formula; space group; system; method; remark; result
orthorhombic Cd₉CeY₂; No. 71; -; DFT-PBEsol; -; "N(E) within ~0.4 eV of E_F 1.042 states/eV per atom; near-E_F spin polarization 49.52 %; largest on-site spin moment 0.759 μB; ΔE_mix vs. Fm3̄m CeCd₃ and Fm3̄m YCd₃ 7.010 meV/atom"
tetragonal As₃InRh₄Sr₂; No. 115; -; DFT-r2SCAN; -; N(E) within ~0.4 eV of E_F 0.566 states/eV per atom
Fe3Al; Fm-3m; Mn substituting for Al, 1 in 8; DFT-r2SCAN; -; "N(E) within ~0.4 eV of E_F 0.677 states/eV per atom; near-E_F spin polarization -47.91 %; total spin moment per cell 63.5 μB; largest on-site spin moment 3.006 μB"
monoclinic BiS₂Sc; No. 15; -; vdW-DF-C09; -; N(E) within ~0.4 eV of E_F 0.140 states/eV per atom
yuanjiangite (AuSn); -; cadmium dopant on a gold site (Cd_{Au}), on 1 of 16 sublattice sites; DFT-r2SCAN; doubtful; N(E) within ~0.4 eV of E_F 0.325 states/eV per atom
Co6Pd2FeNi; Amm2; -; DFT-r2SCAN; -; "N(E) within ~0.4 eV of E_F 0.801 states/eV per atom; near-E_F spin polarization -66.34 %; largest on-site spin moment 3.024 μB"
orthorhombic Ir₂Rh; No. 71; -; DFT-PBEsol; -; N(E) within ~0.4 eV of E_F 1.008 states/eV per atom
trigonal Bi₂SY₃; No. 164; -; DFT-r2SCAN; -; N(E) within ~0.4 eV of E_F 0.301 states/eV per atom
rhombohedral C₄CrTi₃; No. 166; -; DFT-r2SCAN; -; "N(E) within ~0.4 eV of E_F 0.314 states/eV per atom; near-E_F spin polarization 50.63 %; largest on-site spin moment 1.839 μB"
trigonal AgAl₂Au₂La; No. 164; neutral gold antisite on the aluminum site (Au_{Al}), 24-atom supercell; DFT-HSE06; -; N(E) within ~0.4 eV of E_F 0.392 states/eV per atom
trigonal Ga₆Ir₂Rh; No. 164; cadmium dopant on a gallium site (Cd_{Ga}) (next to 4 Ir), on 1 of 24 sublattice sites; DFT-PBEsol; -; N(E) within ~0.4 eV of E_F 0.415 states/eV per atom
tetragonal Pd₂SrZr; No. 123; neutral palladium monovacancy (V_{Pd}), 32-atom supercell; DFT-PBEsol; -; N(E) within ~0.4 eV of E_F 0.648 states/eV per atom
Ru3Co2RhAl6; Cmmm; -; SG4; -; "N(E) within ~0.4 eV of E_F 0.567 states/eV per atom; ΔE_mix vs. P4/mmm RuCoAl₂ and P4/mmm RuRhAl₂ 7.399 meV/atom"
orthorhombic Ir₅La₂Ni₅; No. 47; cobalt dopant on an iridium site (Co_{Ir}) (next to 4 Ir and 4 Ni), on 1 of 10 sublattice sites; r²SCAN-L; -; N(E) within ~0.4 eV of E_F 1.017 states/eV per atom
rhombohedral Al₇Ti₆; No. 166; -; HSE12s; -; N(E) within ~0.4 eV of E_F 0.389 states/eV per atom
Mg5LaY2; I4/mmm; -; DFT-HSE06; -; N(E) within ~0.4 eV of E_F 0.589 states/eV per atom